First-principles data

- C28H20Fe2N4O20Sr [P-1]: r2SCAN+rVV10 shear modulus 9.1 GPa, elastic modulus 24.4 GPa, transverse contraction ratio 0.34, mass per unit volume 2.01 g cm⁻³, K 22.4 GPa, A_U 2.5
- monoclinic Mg5MnS6 [C2/m]: DFT (r2SCAN) single-crystal elastic constant C46 -2.5 GPa
- orthorhombic CsLiPm2S4 [Cmcm]: r2SCAN+rVV10 electron effective mass along a 0.29 m_0, effective mass of electrons along the crystallographic b axis 0.85 m_0, electron effective mass m_e* along the c direction 1.6 m_0
- rhombohedral Na3Ag5F8 [R-3m]: hybrid DFT (HSE06) computed band gap E_g 1.9 eV
- Cu2MgO4 [I41/a]: DFT (r2SCAN) electron effective mass m* 1.90 m_0
- Nb5SnB2 [I4/mcm]: DFT (r2SCAN) formation energy -0.5 eV/atom
- orthorhombic SrCuZn3 [Cmcm]: DFT (r2SCAN) interband ε_2 at 0.5 eV 75, interband ε_2 at 0.75 eV 47, interband ε_2 at 1 eV 39, interband ε_2 at 1.25 eV 35, interband ε_2 at 1.5 eV 28, interband ε_2 at 2 eV 14
- tetragonal Fe2PaVO8 [I-4m2]: r2SCAN+U 3d orbital population per V atom (occupied states) 2.8, vanadium 3d band centre (filled states only, valence band top at zero) -4.13 eV, 2p orbital population per O atom (occupied states) 4.8, oxygen 2p band centre (filled states only, valence band top at zero) -3.10 eV
- tetragonal Sr4AuN [I41/a]: DFT (r2SCAN) DOS at the Fermi level (SOC included) 0.40 per eV per atom
- monoclinic WO2F [Pc]: r2SCAN+U cell volume per atom 14 Å³ per atom
- hexagonal Ca3NiGa3Si2 [P-62m]: DFT (r2SCAN) shear modulus 50.0 GPa, elastic modulus 121 GPa, transverse contraction ratio 0.21, mass per unit volume 4.26 g cm⁻³, K 69.2 GPa, A_U 0.29
- hexagonal PaOsSn [P-62m]: DFT (r2SCAN) shortest Os–Sn distance 2.74 Å, shortest Pa–Os distance 3.00 Å
- rhombohedral Rb3Ce3ZrSe8 [R-3m]: r2SCAN+rVV10 4p orbital population per Rb atom (occupied states) 6.0, rubidium 4p band centre (filled states only, valence band top at zero) -11.69 eV, 5d orbital population per Ce atom (occupied states) 1.7, 4f orbital population per Ce atom (occupied states) 1.2, cerium 4f band centre (filled states only, valence band top at zero) -0.26 eV, 4d orbital population per Zr atom (occupied states) 2.5
- gamma-CuTi-type TiAg: DFT (r2SCAN) mean Bader basin volume V_Bader of Ti 13.8 Å^3, mean Bader basin volume V_Bader of Ag 19.9 Å^3
- orthorhombic Ta6Si5 [Ibam]: DFT (r2SCAN) interband ε_2 at 3 eV 18, interband ε_2 at 5 eV 12
- Sc4AuC2P [P-6m2]: DFT (r2SCAN) mean Bader basin volume V_Bader of Sc 10.2 Å^3, mean Bader basin volume V_Bader of Au 28.2 Å^3, mean Bader basin volume V_Bader of C 18.4 Å^3, mean Bader basin volume V_Bader of P 24.9 Å^3
- cubic CsNi2F6 [Fd-3m]: r2SCAN+U ħω_p (intraband, unscreened) 1.70 eV, energy of the lowest plasmon mode 1.51 eV, spectral width of the transmission window above the plasmon 6.70 eV, absorptance averaged over the solar spectrum in the opaque limit 71 %, daylight transmission at 10 nm thickness 95 %, mean interband ε″ (800–2500 nm) 2.6
- Sn3Se4 [R-3m]: r2SCAN+rVV10 average Bader charge of Sn 1.01 e, average Bader charge of Se -0.75 e
- orthorhombic AmCm3V4O16 [C222]: DFT (r2SCAN) shortest V–O distance 1.71 Å, shortest Am–O distance 2.39 Å, minimum Cm–O interatomic distance 2.39 Å
- tetragonal La2In8Sn [P4/mmm]: DFT (r2SCAN) ħω_p (intraband, unscreened) 4.40 eV, minimum unscreened ħω_p over polarizations 4.33 eV, energy of the lowest plasmon mode 11.77 eV, −Re(ε)/Im(ε) at a wavelength of 633 nm 0.75, absorptance averaged over the solar spectrum in the opaque limit 27 %, daylight transmission at 10 nm thickness 19 %
- monoclinic MgPu2Br6 [C2/m]: r2SCAN+rVV10 shifted to the HSE06 gap computed excess of the optical onset over the energy gap 0.02 eV, optical absorption edge at 10 μm⁻¹ (direct transitions only) 1.29 eV, coefficient of direct absorption for 589 nm light 15 per μm, maximum theoretical PV efficiency for a 0.5-micrometer-thick absorber (direct absorption only) 32.2 %
- triclinic C14H8N2O6U [P-1]: r2SCAN+rVV10 single-crystal elastic constant C11 35.7 GPa, single-crystal elastic constant C12 21.7 GPa, single-crystal elastic constant C13 37.4 GPa, single-crystal elastic constant C22 31.0 GPa, single-crystal elastic constant C23 39.5 GPa, single-crystal elastic constant C33 82.5 GPa
- triclinic La3PdAg [P-1]: DFT (r2SCAN) shear modulus 10.2 GPa, elastic modulus 28.3 GPa, transverse contraction ratio 0.39, mass per unit volume 7.22 g cm⁻³, K 38.8 GPa, A_U 1.1
- orthorhombic ZrTe6Cl6 [Pbcm]: r2SCAN+rVV10 4d orbital population per Zr atom (occupied states) 2.4, 5s orbital population per Te atom (occupied states) 1.9, tellurium 5s band centre (filled states only, valence band top at zero) -10.97 eV, 5p orbital population per Te atom (occupied states) 3.8, tellurium 5p band centre (filled states only, valence band top at zero) -2.72 eV, 3p orbital population per Cl atom (occupied states) 5.5